Computed values

Task: estimate the GGA-PBE result for Cd3ZnS2Se2 [Pm].
Answer: cell volume per atom 26 Å3/atom

Task: estimate the MACE-MPA-0 (machine-learned potential) result for WMoN2 [P63/mmc].
Answer: heat of formation -0.3 eV atom⁻¹

Q: What does HSE give for cubic perovskite BaTiO3?
A: The calculated energy gap is 3.1 eV.
In the lab, it shows a band gap of 3.41 eV (thermal gap from high-temperature equilibrium conductivity (above 600 C), conductivity minimum vs PO2).

Task: estimate the rVV10 result for LiInAu2B4C4 [P-3m1] ((1+1) SL).
Answer: cell volume per atom 12 Å3/atom

Q: What does AM05 give for Pt3PdGe4 [Pm] (remark: doubtful: it includes the strain energy of another functional's geometry)?
A: The heat of formation is -0.5 eV atom⁻¹.

Task: estimate the PBE+D3(BJ) result for a 2D sheet of BiSbSe2Te (bilayer, 180° twist, Se on top of Te).
Answer: electron affinity 4.7 eV

Task: estimate the GGA-PBEsol result for Pb4TeSSe2 [P21/m] ((2+2) SL).
Answer: heat of formation -0.5 eV atom⁻¹

Task: estimate the r²SCAN result for Pd2GeSi [Pmc21].
Answer: average DOS within approximately ±0.4 eV of the Fermi level 0.251 states/eV per atom

Task: estimate the GFN1-xTB (tight binding) result for SnGeSi4 [I-4m2] ((1+1) SL).
Answer: vt (polycrystal) 3.026 km/s and Debye characteristic temperature from elastic data 350.7 K

Task: estimate the MACE-MPA-0 (machine-learned potential) result for Ta2WCo [Fm-3m].
Answer: heat of formation -0.1 eV atom⁻¹

Task: estimate the HSE result for a sheet of GeSb2Te4 (remark: doubtful).
Answer: electron affinity 4.1 eV

Q: What does PBE+D3(BJ) give for wurtzite AlSb [P63mc]?
A: The directionally averaged hole effective mass (harmonic mean) is 0.218 m0.
In experiments on AlSb (F-43m), the hole mass is 0.39 m_e.

Task: estimate the PET-OMAD-S+D3(BJ) (machine-learned potential) result for a 2D sheet of ScSbSeTe2 (bilayer, twist angle 180°, Se above subsurface Te).
Answer: interlayer binding energy of the bilayer 0.668 J/m²

Q: What does MACE-MPA-0 (machine-learned potential) give for AuAgInSn [Pmm2] ((1+1) SL) (remark: doubtful: it relaxed to a cell whose proportions differ from the given one's by over 8%)?
A: The polycrystalline shear modulus in the Voigt-Reuss-Hill approximation is 10.01 GPa, the polycrystalline Young's modulus (Hill) is 27.97 GPa and the highest zone-center phonon frequency of the computed cell is 160.5 cm^-1.

Task: estimate the r²SCAN result for InAl3As2P2 [Pmm2] ((2+2) SL).
Answer: CBM effective mass 0.33 m0

Task: estimate the PET-OMat-S (machine-learned potential) result for Ni3SeS [P3] ((3+3) SL).
Answer: heat of formation -0.3 eV atom⁻¹

Task: estimate the GGA-PBEsol result for LiTaS3 [R3c].
Answer: directionally averaged hole effective mass (harmonic mean) 0.554 m0

Q: What does r²SCAN give for Heusler Co2MnSb [Fm-3m]?
A: The magnetization M is 1.5 μ_B/atom.

Q: What does PBE+D3(BJ) give for a 2D sheet of SnS2?
A: The electron affinity is 5.2 eV.

Task: estimate the PET-MAD-S 1.6 (machine-learned potential) result for Pb2SSe [P3m1].
Answer: C44 27.89 GPa

Q: What does PW91 give for Hf4CN [Cmmm] (1 + 1 superlattice)?
A: The average DOS within approximately ±0.4 eV of the Fermi level is 0.482 states/eV per atom.

Q: What does GGA-PBE give for SbTe4 [P4/mcc]?
A: The heat of formation is 0.1 eV atom⁻¹.

Q: What does GGA-PBE give for CsCaYTe3 [Cmcm]?
A: The cell volume per atom is 42 Å3/atom.

Task: estimate the LDA result for a 2D sheet of ZrSSe (bilayer, 180° twist, S on top of Zr) (remark: doubtful).
Answer: ionization potential 5.9 eV

Q: What does HSE give for a sheet of In2TeSe (two layers, parallel, Se over a hollow)?
A: The calculated minimum direct band gap is 1.539 eV.

Q: What does HSE03 give for a 2D sheet of SnSSe (bilayer, 180° twist, S on top of Se) (remark: doubtful)?
A: The electron affinity is 5.0 eV.

Task: estimate the GGA-PBEsol result for Ag2Cu2NiPdSn2 [Pm] ((3+3) SL).
Answer: average distance from Ni to its 12 nearest neighbors 2.765 angstrom and average distance from Pd to its 12 nearest neighbors 2.821 angstrom

Q: What does MACE-MPA-0 (machine-learned potential) give for Mg2CdP2 [P-4m2]?
A: The polycrystalline shear modulus in the Voigt-Reuss-Hill approximation is 28.82 GPa, the polycrystalline Young's modulus (Hill) is 74.89 GPa, the C11 is 112.5 GPa, the C12 is 30.60 GPa, the C13 is 38.26 GPa and the C33 is 121.6 GPa.

Task: estimate the rVV10 result for NbMoS4 [Cm].
Answer: heat of formation -1.1 eV atom⁻¹

Task: estimate the GGA-PBEsol result for La6LuSc [Pmm2] (3 + 3 superlattice).
Answer: heat of formation 0.1 eV atom⁻¹

Q: What does LDA give for Al2PAs [P-4m2]?
A: The cell volume per atom is 21 Å3/atom.

Q: What does GGA-PBE give for LiScSeS [P-6m2] ((1+1) SL)?
A: The CBM effective mass is 1.01 m0.